DFT results

formula, space group, theory, incompressibility [GPa]
monoclinic AlGaIn2P3Sb, Pm, PBEsol, 66
CaTlInPbBr6, R3, PBEsol, 21
YRhZn3Cd, R3m, PBEsol, 105
Cr2Rh3, I4/mmm, PBEsol, 286
tetragonal MnTe8Ti, P422, PET-OMat-S (machine-learned potential), 22
Rb2Ag2HfTe4, C222, r²SCAN, 20
hexagonal ordered Ta0.5Nb0.5N, P-62m, PBEsol, 351
orthorhombic Cr2CuTe8Ti2, Imm2, SevenNet-l3i5 (machine-learned potential), 32
orthorhombic MoNbSi2V, Cmmm, PET-MAD-S 1.6 (machine-learned potential), 178
monoclinic Ba2Bi4CaLi4Sr, C2/m, HSE06, 31
monoclinic LaLu2N6Y3, C2, PET-MAD-S 1.6 (machine-learned potential), 146
rhombohedral Ge3Pt5Si2Ti5, R3m, PBEsol, 172